crystal; symmetry; case; functional; remark; result; observed
Rb₂AuCl; Cmcm; -; GGA-PBEsol; -; lowest optical-branch frequency at the BZ center (negative for an imaginary mode) 23.47 cm⁻¹; -
YNiBi; P63/mmc; -; DFT-LDA; -; lowest optical-branch frequency at the BZ center (negative for an imaginary mode) -114.7 cm⁻¹; -
scheelite-type zirconium orthosilicate; -; at p = 5 GPa; GGA-PBEsol; -; "lowest optical-branch frequency at the BZ center (negative for an imaginary mode) 202.1 cm⁻¹; average electronic part of the relative permittivity 4.581; direction-averaged n(0) 2.140; optical birefringence (extraordinary minus ordinary) -0.009"; "ZrSiO4 (phase not stated) at ambient pressure: electronic permittivity = 3.8 (refractive index squared); ZrSiO4 (zircon, I41/amd) at ambient pressure: refractive index = 1.95 (average value), size of the birefringence = 0.059 (high-type zircon)"
Cs₂AuI; P4/mmm; -; SevenNet-l3i5 (machine-learned potential); -; lowest optical-branch frequency at the BZ center (negative for an imaginary mode) 24.47 cm⁻¹; -
Ti₅Ir; Cmmm; -; PET-OMAD-S (machine-learned potential); -; lowest optical-branch frequency at the BZ center (negative for an imaginary mode) 89.16 cm⁻¹; -
brownmillerite Sr₂In₂O₅; Ima2; ε_biax = +2.4% in the (100) plane; GGA-PBEsol; -; lowest optical-branch frequency at the BZ center (negative for an imaginary mode) 74.06 cm⁻¹; -
YNb2Ge2; I4/mmm; -; PET-OMat-S (machine-learned potential); -; lowest optical-branch frequency at the BZ center (negative for an imaginary mode) 133.3 cm⁻¹; -
Sr₂NbO₄; I4/mmm; constrained to the Ba₂NbO₄ lattice; r2SCAN meta-GGA; -; lowest optical-branch frequency at the BZ center (negative for an imaginary mode) 50.38 cm⁻¹; -
trirutile-type magnesium tantalate; -; -; GGA-PBEsol; -; lowest optical-branch frequency at the BZ center (negative for an imaginary mode) 31.54 cm⁻¹; -
KSrIrH₆; F-43m; -; DFT-LDA; -; lowest optical-branch frequency at the BZ center (negative for an imaginary mode) 118.6 cm⁻¹; -
YZrIr₂Al; I-4m2; -; MACE-MPA-0 (machine-learned potential); -; lowest optical-branch frequency at the BZ center (negative for an imaginary mode) 74.77 cm⁻¹; -
ZrIrPtAu; Pmmm; -; r2SCAN meta-GGA; -; lowest optical-branch frequency at the BZ center (negative for an imaginary mode) 105.0 cm⁻¹; -
MnRuNiAl; F-43m; under uniaxial strain of +2.25% in the [001] direction; HSE06 hybrid DFT; -; lowest optical-branch frequency at the BZ center (negative for an imaginary mode) 194.4 cm⁻¹; -
SnGe2SeTe2; P3m1; -; rVV10; -; lowest optical-branch frequency at the BZ center (negative for an imaginary mode) 47.61 cm⁻¹; -
KTO; Pm-3m; uniaxial strain ∥ [001]: +2.4%, transverse dimensions constant; r2SCAN meta-GGA; -; "lowest optical-branch frequency at the BZ center (negative for an imaginary mode) -214.5 cm⁻¹; average electronic part of the relative permittivity 4.955; direction-averaged n(0) 2.226; optical birefringence (extraordinary minus ordinary) 0.016"; "unstrained KTaO3 (Pm-3m): electronic permittivity = 4.592; unstrained KTaO3 (cubic, Pm-3m): refractive index = 2.24 (single crystal, at 623 nm)"
NiCu₂; C2/m; -; GGA-PBEsol; -; lowest optical-branch frequency at the BZ center (negative for an imaginary mode) 159.0 cm⁻¹; -
Mg3ZnO4; P4/nmm; -2.25% biaxial strain in the (001) plane; GGA-PBEsol; -; "lowest optical-branch frequency at the BZ center (negative for an imaginary mode) 90.15 cm⁻¹; average lattice thermal conductivity at 300 K 21.53 W/(m·K); phonon thermal conductivity perpendicular to the c-axis at 300 K 25.66 W/(m·K); c-axis κ_lat at 300 K 13.25 W/(m·K); κ_l,avg (300 K, no isotope scattering) 22.63 W/(m·K)"; -
Mg6NbV2Pb3; C2/m; -; r2SCAN meta-GGA; -; lowest optical-branch frequency at the BZ center (negative for an imaginary mode) 69.78 cm⁻¹; -
LuGaO3; R32; -; r2SCAN meta-GGA; -; "lowest optical-branch frequency at the BZ center (negative for an imaginary mode) 124.0 cm⁻¹; average lattice thermal conductivity at 300 K 4.156 W/(m·K); phonon thermal conductivity perpendicular to the c-axis at 300 K 4.428 W/(m·K); c-axis κ_lat at 300 K 3.612 W/(m·K); κ_l,avg (300 K, no isotope scattering) 4.159 W/(m·K)"; -
NbVAg8; Cmmm; -; GGA-PBEsol; -; lowest optical-branch frequency at the BZ center (negative for an imaginary mode) 65.92 cm⁻¹; -
CuPSe; Pnma; -; r2SCAN meta-GGA; "metallic, and in good metals electrons carry most of the heat; the lattice part leaves out scattering by electrons, so may be too high"; "lowest optical-branch frequency at the BZ center (negative for an imaginary mode) 45.70 cm⁻¹; average lattice thermal conductivity at 300 K 6.652 W/(m·K); κ_l,avg (300 K, no isotope scattering) 6.737 W/(m·K)"; -
BaCa3Te4; P4/mmm; -; SevenNet-l3i5+D3(BJ) (machine-learned potential); -; lowest optical-branch frequency at the BZ center (negative for an imaginary mode) 30.08 cm⁻¹; -
GaAlAs₂; P2₁/m; -; r2SCAN meta-GGA; -; "lowest optical-branch frequency at the BZ center (negative for an imaginary mode) 54.44 cm⁻¹; average lattice thermal conductivity at 300 K 32.36 W/(m·K); κ_l,avg (300 K, no isotope scattering) 32.87 W/(m·K)"; Al0.5Ga0.5As (alloy, F-43m): thermal conductivity = 11 W/(m K) (alloy)
Sr₄Cd; Pm-3m; -; PET-OMat-S (machine-learned potential); -; lowest optical-branch frequency at the BZ center (negative for an imaginary mode) 24.46 cm⁻¹; -
NiAlGe; F-43m; uniaxial strain ∥ [110]: +2.4%, transverse dimensions constant; HSE06 hybrid DFT; -; lowest optical-branch frequency at the BZ center (negative for an imaginary mode) 195.5 cm⁻¹; -
ZnLaLuSiO₆; R3; -; GGA-PBEsol; -; "lowest optical-branch frequency at the BZ center (negative for an imaginary mode) 123.2 cm⁻¹; average electronic part of the relative permittivity 4.660; direction-averaged n(0) 2.159; optical birefringence (extraordinary minus ordinary) -0.060"; -
TaRuRh₂; P4/mmm; -; HSE06 hybrid DFT; -; lowest optical-branch frequency at the BZ center (negative for an imaginary mode) 130.1 cm⁻¹; -
MgZnHfO₄; Imma; -; r2SCAN meta-GGA; -; lowest optical-branch frequency at the BZ center (negative for an imaginary mode) 71.08 cm⁻¹; -
tungsten dioxide; Fm-3m; ε_biax = -1% in the (001) plane; GGA-PBEsol; -; lowest optical-branch frequency at the BZ center (negative for an imaginary mode) -176.5 cm⁻¹; -
LiCu₃TiTe₄; P-43m; -; HSE06 hybrid DFT; -; lowest optical-branch frequency at the BZ center (negative for an imaginary mode) 55.65 cm⁻¹; -
HfTaSi; Ima2; -; HSE06 hybrid DFT; -; lowest optical-branch frequency at the BZ center (negative for an imaginary mode) 112.5 cm⁻¹; -
FeCoNi₂; P4/mmm; -; DFT-LDA; -; lowest optical-branch frequency at the BZ center (negative for an imaginary mode) 208.6 cm⁻¹; -